## LaGaO3 (Pm-3m)
BEEF-vdW results
formation energy: -2.7 eV per atom

## Hg2Be3SSe4 (R3m)
HSE06 results
formation energy: -0.6 eV per atom

## intermetallic Sr3Tl (P4/mmm)
r2SCAN results
formation energy: -0.3 eV per atom

## CrPt7 (I4/mmm)
OFR2 results
remark: doubtful: it includes the strain energy of another functional's geometry
formation energy: -0.1 eV per atom

## MgGeAl2In2Se8 (Cm)
MACE-MPA-0 (machine-learned potential) results
formation energy: -0.6 eV per atom

## Sn3VS3Se5 (P3m1)
rev-vdW-DF2 results
formation energy: -0.3 eV per atom

## MoGa12 (Im-3)
BEEF-vdW results
formation energy: 0.0 eV per atom

## barium ruthenium nickel oxide BaRuNi3O8 (R-3m)
SOGGA11 results
remark: doubtful: it includes the strain energy of another functional's geometry
formation energy: -0.9 eV per atom

## intermetallic Mo3Pt5 (Pmm2)
PBEsol results
formation energy: -0.2 eV per atom

## MoCo7 (P-6m2)
HSE06 results
remark: doubtful: the run may have ended in a false, metastable or unconverged electronic or spin state
formation energy: 0.1 eV per atom

## Ag5SbS4 (C2/m)
r2SCAN results
formation energy: -0.1 eV per atom

## Zn2Hg2S3Te (Pmmm)
HSE06 results
remark: doubtful: it includes the strain energy of another functional's geometry
formation energy: -0.2 eV per atom